DFT results

r2SCAN+SOC run on Ta2VC2 (R-3m), (11-20) surface, 7.7 Å film (remark: doubtful: it includes the strain energy of another functional's geometry) finished: γ_surf = 3.6 J/m²
r2SCAN meta-GGA run on Ca3Sc2HfAs6 (C2/m), (010) surface, 5.9 Å film finished: γ_surf = 1.0 J/m²
PET-MAD-S 1.6 (machine-learned potential) run on tetragonal CuHf5Rh4 (P4/mmm, no. 123), (110) face, 4.6 Å thin film finished: γ_surf = 1.7 J/m²
r2SCAN meta-GGA run on orthorhombic Al5LaNi2 (Immm, no. 71), (010) face, 10.5 Å thin film finished: γ_surf = 1.7 J/m²
mBEEF run on wolframite-type magnesium molybdate, (010) face, 17.1 Å thin film (remark: doubtful: it includes the strain energy of another functional's geometry) finished: γ_surf = 0.5 J/m²
r2SCAN+D4 run on triclinic potassium hydrogen selenite (P-1, no. 2), (001) face, 11.7 Å thin film finished: γ_surf = 0.2 J/m²
r2SCAN meta-GGA run on monoclinic F2O4Pb2S (C2/c, no. 15), (001) face, 4.1 Å thin film finished: γ_surf = 0.3 J/m²
PET-MAD-S 1.6 (machine-learned potential) run on hexagonal NV2Zn (P63/mmc, no. 194), (10-10) face, 7.4 Å thin film finished: γ_surf = 2.6 J/m²
HISS run on tetragonal Co4Ga3Zn (P4/mmm, no. 123), (110) face, 4.0 Å thin film (remark: doubtful: it includes the strain energy of another functional's geometry) finished: γ_surf = 0.2 J/m²
SOGGA run on BiSO (I4/mmm), (100) surface, 3.9 Å film (remark: doubtful: it includes the strain energy of another functional's geometry) finished: γ_surf = 0.4 J/m²
r2SCAN+SOC run on BaIrRh2In4 (R-3m), (10-10) surface, 6.5 Å film (remark: doubtful: it includes the strain energy of another functional's geometry) finished: γ_surf = 1.2 J/m²
HSE06 hybrid DFT run on rhombohedral Ba2GePd (R3m, no. 160), (11-20) face, 6.7 Å thin film (remark: doubtful: it includes the strain energy of another functional's geometry) finished: γ_surf = 0.5 J/m²
DFT-LDA run on hexagonal AsC2SiTi4 (P-6m2, no. 187), (11-20) face, 6.2 Å thin film (remark: doubtful: it includes the strain energy of another functional's geometry) finished: γ_surf = 2.6 J/m²
r2SCAN+SOC run on rhombohedral ScSe2Y (R3m, no. 160), (11-20) face, 3.8 Å thin film (remark: doubtful: it includes the strain energy of another functional's geometry) finished: γ_surf = 0.8 J/m²
PET-MAD-S 1.6 (machine-learned potential) run on monoclinic Ag2Pt (P2/m, no. 10), (100) face, 20.8 Å thin film finished: γ_surf = 1.1 J/m²
r2SCAN+SOC run on monoclinic Hf2ScZn9 (C2/m, no. 12), (100) face, 12.5 Å thin film (remark: doubtful: it includes the strain energy of another functional's geometry) finished: γ_surf = 1.6 J/m²